At the GGA-PBEsol level, Al2 Ni4 Sc1 Ti1 (P4/mmm) shows a min. optical phonon freq. at Γ (imag. as negative) of 115.1 cm^-1, a phonon resistivity ρ_ph perpendicular to c at T = 300 K of 26.67 micro-ohm cm, a c-axis ρ_e-ph at 300 K of 24.26 micro-ohm cm, a λ of 0.427 and an electronic MFP λ_e (T = 300 K) of 4.469 nm.
At the r²SCAN level, ordered Hf0.5Ti0.5SnC2 (P3m1) (-2% isotropic strain within the (11-20) plane) shows a min. optical phonon freq. at Γ (imag. as negative) of 60.90 cm^-1, an average electronic part of the relative permittivity of 10.77 and a polarization-averaged long-wavelength refractive index of 3.281.
At the r2SCAN+D3(BJ) level, Ca2RuH6 (Fm-3m) shows a static dielectric constant of 10.5.
At the AK13 level, ordered CaSn0.5Ge0.5Se2 (P2/m) shows a hole effective mass (harmonic mean over directions) of 0.369 m0.